Simulation summary

[r²SCAN+rVV10 with HSE06 band edges] tetragonal W5Si3(101) deposited on rhombohedral GaF3(01-12) (remark: this method failed a lab check: a barrier's change between two metals on one substrate): n-type SBH = 1.76 eV, p-type SBH = 6.00 eV
[r²SCAN+rVV10] hexagonal PrBr3(10-10) on tetragonal InGaAs2(100) [zincblende (110)]: work of separation (WoS) = 0.21 J/m2, shortest film–substrate distance = 2.81 Å, interface dipole potential step ΔV = 0.00 eV
[r²SCAN with HSE06 band edges] Si(111) contacted by MoSi2, with Pd segregated at the interface (remark: this method failed its lab check): n-type SBH = 0.64 eV, p-type SBH = 0.48 eV
[r²SCAN+rVV10] V(110)/PbF2(111) (remark: this method failed a lab check: a work of adhesion's change between two substrates): interfacial cleavage energy = 1.90 J/m2, min(W_sep, 2γ_metal) = 1.90 J/m2, Young's contact angle = 111 °